Cmcm SrSn(111) on P21/m ZrSe3(001) / r2SCAN+rVV10 / shortest interatomic distance across the interface 2.78 Å / dipole potential step across the interface -1.45 eV
MgY on GaN(000-1) / r2SCAN with HSE06 band edges (remark: this method failed its lab check) / n-type Schottky barrier height 0.48 eV / p-type Schottky barrier height 2.67 eV
interfacial arsenic impurity on silicon lattice sites, TiN(111) on Si(111), 1.95×10¹⁴ per cm² / hybrid DFT (HSE06) (remark: a lone dopant may differ; an idealized interface; the same calculation in r2SCAN failed its lab check) / n-SBH shift relative to the undoped interface 0.35 eV
VNi3 on GaN(0001) / r2SCAN with HSE06 band edges (remark: this method failed its lab check) / n-type Schottky barrier height 0.74 eV / p-type Schottky barrier height 2.41 eV
β-Al0.25In0.25Ga1.5O3/β-Al0.5In0.25Ga1.25O3, coherently strained to (−201)-oriented β-Al0.5Ga1.5O3 / a dielectric-dependent hybrid with spin–orbit coupling (remark: this method failed a lab check: barrier for holes) / valence band step from β-Al0.5In0.25Ga1.25O3 to β-Al0.25In0.25Ga1.5O3 -0.027 eV
crystalline IrRe deposited on amorphous Al2O3 / DFT (r2SCAN) (remark: a learned potential made the glass; this method failed its lab check) / effective metal work function 4.958 eV
C2/m CuAl(001) on P4/nmm CaHCl(001) / r2SCAN+rVV10 with HSE06 band edges (remark: this method failed a lab check: a barrier's change between two metals on one substrate) / n-type Schottky barrier height 1.26 eV / p-type Schottky barrier height 3.66 eV
hexagonal TaSi2(10-10) on a hexagonal BeO(11-20) substrate / r2SCAN+rVV10 / shortest interatomic distance across the interface 2.18 Å / dipole potential step across the interface 0.21 eV
P213 PtAl(111) on I41/amd ZrSiO4(100) / r2SCAN+rVV10 / shortest interatomic distance across the interface 1.83 Å / dipole potential step across the interface 0.20 eV
largely disordered Cr3Sr deposited on amorphous Al2O3, with 2 O/nm² at the interface / DFT (r2SCAN) (remark: a learned potential made the glass; this method failed its lab check) / effective metal work function 3.328 eV
(110)-oriented WSi2 contact on (001)-oriented silicon, with bismuth substituted for silicon at the interface, 1.12×10¹⁴ per cm² / hybrid DFT (HSE06) (remark: an idealized interface; the same calculation in r2SCAN failed its lab check) / n-SBH shift relative to the undoped interface -0.19 eV
P63/mmc La(0001) on Pnma Ca3SiO(110) / r2SCAN+rVV10 / shortest interatomic distance across the interface 2.69 Å / dipole potential step across the interface 0.91 eV